First-principles data

Within DFT (r2SCAN), an O atom (neighbours Ga at 1.81 Å (which has 4 O), Zn at 1.90 Å (4 O), Zn at 1.97 Å (4 O); 2.46 Å from the defect) at an O vacancy (charge 0; the missing O was bonded to 2 Ga and 2 Zn; nearest metals Ga at 1.5 Å, Zn at 1.6 Å, Zn at 2.3 Å, Ga at 2.7 Å and Ga at 3.5 Å) in amorphous In-Ga-Zn-O (In:Ga:Zn = 1:3:6) (remark: such values missed their lab check; a learned potential made the glass) is found to have a ¹⁷O quadrupolar coupling constant C_Q of 4.89 MHz and a ηQ of 0.72. Within DFT (r2SCAN), Gd:Hf0.75Zr0.25O2 in the antipolar Pbca phase, 12.5 cation% Gd, with compensating V_O on 3.12% of O sites (unstressed, disorder represented by a single Hf21Zr7Gd4O62 quasirandom cell) (remark: not checked against measurements) is found to have an E − E_Pca2_1 of -0.4 meV per formula unit. An O atom (in CH3O3S; bonded to S, and to Ga of the surface) of the adsorbed product of the step OH* + MeSO3H → O3SMe* + H2O on hydroxyl-terminated beta-Ga2O3 (010) surface carrying 5.8 OH/nm² at terminal sites and 5.8 OH/nm² at bridging sites (θ = 0.73 nm⁻²) was studied in r2SCAN ΔSCF on r2SCAN+rVV10 geometries (remark: not checked against measurements; the product may have lower forms), where its ΔBE(O 1s) relative to gas-phase MeSO3H (O bonded to S) equals -1.11 eV, its initial-state part of the O 1s shift (relative to O bonded to S in gaseous MeSO3H) equals 0.49 eV and its final-state (screening) part of the O 1s shift (relative to O bonded to S in gaseous MeSO3H) equals -1.60 eV. N on O's site next to N on O's site in monoclinic ZrO2 [P21/c] (charge +2, spin 1, on the O site with 3 Zr at a mean 2.09 Å and the O site with 3 Zr at a mean 2.09 Å, about C1 symmetry, nucleus: Zr with 6 O at 2.03 to 2.31 Å and 1 N at 2.35 Å, 3.13 Å from the atom with the most spin) was studied in DD-PBE0 on HSE06 geometries (remark: the ground state is unsure), where its ⁹¹Zr quadrupole coupling constant CQ equals -30.0 MHz and its integrated spin magnetization in the atom's Voronoi volume equals 0.052 electrons.